First-principles data

## NbYAs₂Cl₂ (P6̄m2, hexagonal), same cell size and shape as BiNbAs₂Cl₂
LAK results
D(E) averaged from about 0.2 eV below to about 0.2 eV above EF: 0.701 states/eV per atom

## antiperovskite InLa₃N (Pm3̄m, cubic), (001) plane strained biaxially by -1%
DFT (PBEsol) results
remark: without LO-TO splitting
highest optical phonon frequency at Γ: 331 cm^-1

## ordered Ge₀.₂₅Si₀.₇₅ (R3m, rhombohedral), (0001) biaxial strain, ε∥ = +2.4%, ε⊥ = 0
DFT (PBEsol) results
softest optical mode frequency at q = 0 (negative if unstable): 92.17 cm^-1

## TaVO₄ (P4̄m2, tetragonal)
AM05 results
maximum atom-resolved spin moment: 1.835 Bohr magnetons